DFT results

With MACE-MPA-0 (machine-learned potential), we obtain for the (010) surface of N3NbTa2 (space group Amm2, #38) (t_film = 5.9 Å) a surface energy σ of 2.5 J/m^2. Calculations on an As atom occupying a Se lattice site (As_{Se}) in Mg3S2Se (space group P-3m1, #164) (substituted fraction x = 1/4) with RPBE (remark: doubtful: the moment doesn't fit the electron count, so bands are partly filled on this k-mesh) yield a total spin magnetic moment of the cell of 0.558 μ_B and a largest local magnetic moment (spin contribution) of 0.136 μ_B. With BLYP, we obtain for a neutral N self-interstitial (N_{i}) in InN3ScY (space group P3m1, #156) (pure-element reservoirs, 24-atom supercell) (remark: doubtful: it includes the strain energy of another functional's geometry) a formation enthalpy of 3.8 eV. With PBEsol, we obtain for the (100) surface of YCu2 (space group Imma) (4.2 Å film) a workfunction of 3.7 eV. Calculations on a sheet of 2H-CdI2 (space group P-3m1) (2 layers) with PBE yield a VBM depth below vacuum of 6.3 eV. With PET-OMat-S (machine-learned potential), we obtain for the (10-10) surface of AlNi (space group R-3m, #166) (t_film = 5.5 Å) a surface energy σ of 1.6 J/m^2. Calculations on a 2D slab of β-O5V2 (space group P2_1/m, #11) (2-layer) with HSEsol yield a CBM depth below vacuum of 7.1 eV. As measured, O5V2 (Pmmn) has an electron affinity of 6.46 eV. With PBE, we obtain for Al4N6ScY (space group Pm, #6) a formation energy from the elements of -1.2 eV atom⁻¹. Calculations on B2Co2FeNi (space group Fmm2, #42) with PET-OMat-S (machine-learned potential) yield a bulk elastic modulus of 245 GPa. Calculations on a 2D slab of ordered W0.5Mo0.5Te2 (space group Cm, #8) (4-layer) with vdW-DF2 (remark: doubtful) yield a VBM depth below vacuum of 5.0 eV. With PBE, we obtain for a Se atom occupying an As lattice site (Se_{As}) (next to 1 Sn and 3 Zn) in As2SnZn (space group R3m, #160) (Se doping level: 12.5%) an a of 4.237 Å, a c lattice constant of 20.68 Å, an average bond length at the dopant site (4 nearest neighbors) of 2.619 Å and a volume change per atom of 1.916 %. Calculations on CNSc2 (space group P4/mmm, #123) with r²SCAN+D3(BJ) yield a DOS within ~0.4 eV of E_F of 0.415 states/eV per atom, a G_H of 119.8 GPa, a Young's modulus (Voigt–Reuss–Hill average) of 296.4 GPa, an energy relative to the composition-weighted average of ScN and ScC in their Fm-3m forms of 39.2 meV atom⁻¹, a Poisson's ratio (Voigt–Reuss–Hill average) of 0.237 and a polycrystalline longitudinal sound velocity of 9.280 km/s. Calculations on Na3AgO2 (space group R-3c) with PBE (remark: doubtful) yield a hole effective mass m_h* harmonically averaged over directions of 2.749 m0. Calculations on the (11-20) surface of ordered In0.5Al0.5N (space group P3m1, #156) (t_film = 8.2 Å) with LDA yield a VBM depth below vacuum of 5.6 eV. With PBEsol, we obtain for ordered NbAs0.5P0.5 (space group Pc, #7) an atomic volume of 16 Å3/atom. Calculations on a 2D slab of SSeSn (space group P3m1, #156) (2-layer) with r²SCAN+rVV10 yield a CBM depth below vacuum of 5.2 eV. Calculations on the (100) surface of α-ZrSi (space group Pnma) (13.9 Å film) with r2SCAN yield a workfunction of 2.6 eV. Calculations on the (110) surface of CoCuNi (space group I4mm, #107) (t_film = 5.3 Å) with PBE yield a DOS within ~0.2 eV of E_F of 1.217 states/eV per atom, a spin polarisation in the vicinity of the Fermi level of -72.92 % and a largest local magnetic moment (spin contribution) of 1.873 μ_B. Calculations on ordered Sb2Se1.5Te1.5 (space group C2/m, #12) with SevenNet-0 (machine-learned potential) yield a formation energy from the elements of -0.2 eV atom⁻¹. With PBEsol, we obtain for AlB2-type B2Ta a DOS within ~0.4 eV of E_F of 0.307 states/eV per atom. Calculations on ordered Si0.125Ge0.875 (space group R3, #146) with r2SCAN yield a ρ_calc of 5.449 g/cc, a mean nearest-neighbour (NN) spacing of 2.447 Å, an a of 9.807 Å, a c lattice constant of 5.889 Å, a mean separation ⟨d⟩ between germanium and its 4 closest neighbors of 2.479 Å and a mean separation ⟨d⟩ between silicon and its 4 closest neighbors of 2.443 Å. Calculations on the (110) surface of ScVSi4 (space group F222) (4.2 Å film) with vdW-DF-C09 yield a DOS within ~0.2 eV of E_F of 0.579 states/eV per atom. With PET-OMAD-S (machine-learned potential), we obtain for AuInTe2 (space group R3m, #160) (remark: without LO-TO splitting) a highest optical phonon frequency at Γ of 177 cm⁻¹. With PBE, we obtain for the (010) surface of GeSi5W3 (space group Fmm2, #42) (t_film = 6.9 Å) a DOS within ~0.2 eV of E_F of 0.704 states/eV per atom. With PBEsol, we obtain for the (100) surface of stishovite (SiO2) (space group P42/mnm) (6.3 Å film) a surface energy σ of 1.3 J/m^2. Experiment gives SiO2 (amorphous, fused silica) a mean surface energy of 0.3 J/m² (approximate, solid-vapour). Calculations on LaYNb2O8 (space group P2) with MACE-MPA-0 (machine-learned potential) yield an elastic-constant Debye temperature T_D of 441.2 K. Calculations on ordered HfSi1.5Ge0.5N4 (space group Cm, #8) with PBE yield an electron effective mass m* of 0.36 m0. Calculations on the (101) surface of CuO (space group P4_2/mmc, #131) (t_film = 10.3 Å) with WC yield a workfunction of 5.7 eV. In experiments on CuO (C2/c), the work function is 5.34 eV (photoemission). With r²SCAN+D4, we obtain for AlGaO3 (space group R32, #155) a hole effective mass m_h* harmonically averaged over directions of 1.526 m0. With LDA, we obtain for C3NbTaV (space group Imm2, #44) a calculated E_gap of 0.0 eV. With r2SCAN, we obtain for a Se atom occupying a Br lattice site (Se_{Br}) in ordered CsCl0.5Br0.5 (space group R-3m, #166) (substituted fraction x = 1/7) a total spin magnetic moment of the cell of 1 μ_B and a largest local magnetic moment (spin contribution) of 0.819 μ_B. Calculations on AsIn2N (space group P3m1, #156) with PBEsol yield a DOS within ~0.2 eV of E_F of 0.190 states/eV per atom and a mean magnitude of the group velocity on the Fermi surface of 3.879 10⁵ m/s.